Computed values

Calculations on selenium-site tin (Sn_{Se}) in cinnabar-type HgSe (1 in every 12 substituted) with r2SCAN+D3(BJ) yield a lattice parameter a of 4.312 angstrom, a length of lattice vector c of 9.806 angstrom, a mean dopant-site bond length (CN = 2) of 2.695 angstrom and a volume change per atom of 0.659 %. With DFT (r2SCAN), we obtain for oxygen-site hydrogen (H_{O}) (1-fold site) in alpha-V2O5 (x_H = 5%) (remark: doubtful) a cell length b of 11.55 angstrom, a length of lattice vector c of 4.286 angstrom, an average distance from the dopant site to its nearest neighbor of 1.607 angstrom and a volume change per atom of -1.284 %. Calculations on carbon-site nitrogen (N_{C}) (next to 6 Ti) in ZrTi3C2 in P-3m1 (1 in every 12 substituted) with PET-OMat-S (machine-learned potential) yield a ΔE_sub of -1.99 eV. Calculations on a neutral tungsten vacancy (V_{W}) (site 1 of 3) in NbW3S3Se5 in Cm (supercell of 24 atoms) with rVV10 (remark: doubtful: the cell, or its vacuum, may be too small for this result) yield a DOS near EF (about ±0.4 eV) of 0.487 states/eV per atom.